Simulation summary

fluorite-type PtAl2 (Fm-3m), Zn substitutional on Al, 1 out of 16
functional: AM05
remark: doubtful: it includes the strain energy of another functional's geometry
ΔE_sub: 0.82 eV

LiSn3BiTe5 (11-20) (R3m), 6.6 Å slab
functional: DFT-HSE06
mean NN distance: 2.830 Å
film thickness measured between the outermost atomic centers: 4.397 Å
closest atom–atom distance: 2.718 Å

LuVO4, (001) film, about 8 Å thick (on the ordered crystal's own axes), with Se for the outermost O
functional: DFT-PBEsol
net spin moment: 0.16 Bohr magnetons per atom

SiGe (001) (C2/m), 13.4 Å film with H-terminated surfaces
functional: HSE06@PBE
remark: doubtful: the cell's symmetry or starting geometry may have kept it from a lower structure
calculated band-gap energy: 1.61 eV
expt.: Si0.5Ge0.5 (alloy, amorphous): optical gap 1.43 eV (film, hydrogenated a-Si,Ge:H, about 50 at.% Ge, magnetron sputtered, Tauc plot)

In2Ga3PSb4 (Cm), neutral vacancy on the Sb sublattice (next to 3 Ga and 1 In), relative to the pure elements, supercell of 30 atoms
functional: SCAN+rVV10
remark: doubtful: it includes the strain energy of another functional's geometry
ΔEf: 2.20 eV

Ta2WMoN4 (P2/m)
functional: BEEF-vdW
density of electronic states g(E) within roughly 0.4 eV on either side of the Fermi level: 0.398 states/eV per atom

PtAg, (10-11)-oriented slab, film thickness ca. 9 Å, Miller–Bravais indices {20-21} in the hexagonal parent, Cu substitution at the outermost Ag positions
functional: DFT-PBEsol
density of electronic states g(E) within roughly 0.2 eV on either side of the Fermi level: 0.815 states/eV per atom

CrPt2Al4 (C2/m), Si substituting for Al (11-fold site), 1 in 24
functional: DFT-PBEsol
density of electronic states g(E) within roughly 0.4 eV on either side of the Fermi level: 0.254 states/eV per atom
spin polarization near EF: 2.34 %
largest single-site spin moment (m_max): 2.775 μ_B

Co3NiSi8 (P4/mmm), Fe substitutional on Co (site 1 of 2), 1 out of 12
functional: MS-B86bl
density of electronic states g(E) within roughly 0.4 eV on either side of the Fermi level: 0.299 states/eV per atom

Cu2Al2STe3 (C2), Cl substitutional on S, 1 out of 4
functional: DFT-HSE06
calculated widest DOS gap near the Fermi level EF: 1.565 eV
calculated energy separation between the highest filled and lowest empty states: 0.000 eV

WCoNi2Si5 (P3m1), (11-20) surface, 5.6 Å film
functional: EV93
density of electronic states g(E) within roughly 0.2 eV on either side of the Fermi level: 0.578 states/eV per atom

BaPd2Ge (R-3m)
functional: DFT-PBEsol
lowest optical-branch frequency at the BZ center (negative for an imaginary mode): 55.26 cm-1

BaZnGa2Al (I-4m2), neutral Al interstitial, 25-atom cell
functional: DFT-HSE06
density of electronic states g(E) within roughly 0.4 eV on either side of the Fermi level: 0.235 states/eV per atom

Au2AgCuIn (R3m)
functional: DFT-PBEsol
remark: without LO-TO splitting
highest phonon wavenumber at q = 0 (without LO–TO splitting): 199 cm-1

rock-salt PbS, Sn substitutional on Pb, 12.5% Sn doping
functional: r2SCAN+rVV10
remark: doubtful: the cell, or its vacuum, may be too small for this result
calculated energy separation between the highest filled and lowest empty states: 0.090 eV

SrNiH6 (11-20) (R-3m), 7.0 Å slab
functional: HSEsol+SOC
calculated min. direct gap: 2.821 eV